Simulation summary

| formula | space group | system | theory | calculated bandgap energy [eV] |
|---|---|---|---|---|
| orthorhombic V5Ir | Cmmm, #65 | (010) slab, 18.7-Å-thick slab | PBEsol | 0.00 |
| Fe3Ge | Pm-3m | (311) surface, 5.4 Å film | HSE06 | 0.00 |
| Fe4Al3 | - | (001)-oriented slab, ≈10-Å-thick layer, film plane {100} in the underlying cubic frame, outermost Al exchanged for In | HSE06 | 0.00 |
| cubic RuCoGa2 | Fm-3m, #225 | (110) slab, 8.3-Å-thick slab | HSE06 | 0.00 |